When rhombohedral AlBiO3 (space group R3m) is calculated with r2SCAN, the frequency of the most intense Raman mode is 127 1/cm, the percentage contribution of the strongest mode to the total integrated Raman intensity is 66, the scattering efficiency of the strongest Raman line is 1300 ×10⁻⁹ per cm per sr, the differential Raman cross section per unit volume summed over all lines is 2000 ×10⁻⁹ per cm per sr and the isotropic average of the electronic dielectric tensor is 5.31.
When Y3CuGeS7 (space group P63) is calculated with r2SCAN, the frequency of the most intense Raman mode is 369 1/cm, the percentage contribution of the strongest mode to the total integrated Raman intensity is 46, the scattering efficiency of the strongest Raman line is 1800 ×10⁻⁹ per cm per sr, the differential Raman cross section per unit volume summed over all lines is 3900 ×10⁻⁹ per cm per sr and the isotropic average of the electronic dielectric tensor is 7.06.
When monoclinic Mg6Se5S (space group C2/m) is calculated with r2SCAN, the frequency of the most intense Raman mode is 243 1/cm, the percentage contribution of the strongest mode to the total integrated Raman intensity is 27, the scattering efficiency of the strongest Raman line is 7.7 ×10⁻⁹ per cm per sr, the differential Raman cross section per unit volume summed over all lines is 29 ×10⁻⁹ per cm per sr and the isotropic average of the electronic dielectric tensor is 5.61.
When orthorhombic sodium gallate (space group Pna2_1) is calculated with r2SCAN, the frequency of the most intense Raman mode is 440 1/cm, the percentage contribution of the strongest mode to the total integrated Raman intensity is 70, the scattering efficiency of the strongest Raman line is 89 ×10⁻⁹ per cm per sr, the differential Raman cross section per unit volume summed over all lines is 130 ×10⁻⁹ per cm per sr and the isotropic average of the electronic dielectric tensor is 2.90.
We ran r2SCAN on Zn2BeO3 (space group Imm2) and found that its frequency of the most intense Raman mode is 608 1/cm, its percentage contribution of the strongest mode to the total integrated Raman intensity is 46, its scattering efficiency of the strongest Raman line is 46 ×10⁻⁹ per cm per sr, its differential Raman cross section per unit volume summed over all lines is 100 ×10⁻⁹ per cm per sr and its isotropic average of the electronic dielectric tensor is 3.77.
When cubic AuYBa2O6 (space group Fm-3m) is calculated with r2SCAN, the frequency of the most intense Raman mode is 659 1/cm, the percentage contribution of the strongest mode to the total integrated Raman intensity is 56, the scattering efficiency of the strongest Raman line is 3800 ×10⁻⁹ per cm per sr, the differential Raman cross section per unit volume summed over all lines is 6800 ×10⁻⁹ per cm per sr and the isotropic average of the electronic dielectric tensor is 5.24.
When orthorhombic MgRb2H4 (space group Pnma) is calculated with r2SCAN, the frequency of the most intense Raman mode is 1370 1/cm, the percentage contribution of the strongest mode to the total integrated Raman intensity is 59, the scattering efficiency of the strongest Raman line is 160 ×10⁻⁹ per cm per sr, the differential Raman cross section per unit volume summed over all lines is 270 ×10⁻⁹ per cm per sr and the isotropic average of the electronic dielectric tensor is 2.67.
We ran r2SCAN on rhombohedral WScN3 (space group R3c) and found that its frequency of the most intense Raman mode is 339 1/cm, its percentage contribution of the strongest mode to the total integrated Raman intensity is 23, its scattering efficiency of the strongest Raman line is 8400 ×10⁻⁹ per cm per sr, its differential Raman cross section per unit volume summed over all lines is 36000 ×10⁻⁹ per cm per sr and its isotropic average of the electronic dielectric tensor is 11.28.
We ran r2SCAN+rVV10 on NiAs-type lanthanum monoiodide and found that its frequency of the most intense Raman mode is 79 1/cm.
When Aurivillius-phase W2Bi2O9 (space group Pbcn) is calculated with r2SCAN, the frequency of the most intense Raman mode is 798 1/cm, the percentage contribution of the strongest mode to the total integrated Raman intensity is 28, the scattering efficiency of the strongest Raman line is 1700 ×10⁻⁹ per cm per sr, the differential Raman cross section per unit volume summed over all lines is 6000 ×10⁻⁹ per cm per sr and the isotropic average of the electronic dielectric tensor is 5.58.
When monoclinic Mo2ZnO7 (space group P2_1) is calculated with r2SCAN, the frequency of the most intense Raman mode is 953 1/cm, the percentage contribution of the strongest mode to the total integrated Raman intensity is 16, the scattering efficiency of the strongest Raman line is 190 ×10⁻⁹ per cm per sr, the differential Raman cross section per unit volume summed over all lines is 1200 ×10⁻⁹ per cm per sr and the isotropic average of the electronic dielectric tensor is 3.56.
We ran r2SCAN on orthorhombic AlZnON (space group Pmc2_1) and found that its frequency of the most intense Raman mode is 353 1/cm, its percentage contribution of the strongest mode to the total integrated Raman intensity is 25, its scattering efficiency of the strongest Raman line is 51 ×10⁻⁹ per cm per sr, its differential Raman cross section per unit volume summed over all lines is 200 ×10⁻⁹ per cm per sr and its isotropic average of the electronic dielectric tensor is 4.20.
When monticellite (calcium magnesium orthosilicate) is calculated with r2SCAN, the frequency of the most intense Raman mode is 818 1/cm, the percentage contribution of the strongest mode to the total integrated Raman intensity is 32, the scattering efficiency of the strongest Raman line is 24 ×10⁻⁹ per cm per sr, the differential Raman cross section per unit volume summed over all lines is 74 ×10⁻⁹ per cm per sr and the isotropic average of the electronic dielectric tensor is 2.75.
We ran r2SCAN on Ag2GaBS4 (space group I-4) and found that its frequency of the most intense Raman mode is 303 1/cm, its percentage contribution of the strongest mode to the total integrated Raman intensity is 40, its scattering efficiency of the strongest Raman line is 1300 ×10⁻⁹ per cm per sr, its differential Raman cross section per unit volume summed over all lines is 3300 ×10⁻⁹ per cm per sr and its isotropic average of the electronic dielectric tensor is 6.66.
When NaP4N7 (space group C2/c) is calculated with r2SCAN, the frequency of the most intense Raman mode is 501 1/cm, the percentage contribution of the strongest mode to the total integrated Raman intensity is 20, the scattering efficiency of the strongest Raman line is 70 ×10⁻⁹ per cm per sr, the differential Raman cross section per unit volume summed over all lines is 350 ×10⁻⁹ per cm per sr and the isotropic average of the electronic dielectric tensor is 3.94.
We ran r2SCAN on tetragonal ZrMgN2 (space group I4_1/amd) and found that its frequency of the most intense Raman mode is 534 1/cm, its percentage contribution of the strongest mode to the total integrated Raman intensity is 63, its scattering efficiency of the strongest Raman line is 2700 ×10⁻⁹ per cm per sr, its differential Raman cross section per unit volume summed over all lines is 4200 ×10⁻⁹ per cm per sr and its isotropic average of the electronic dielectric tensor is 8.04.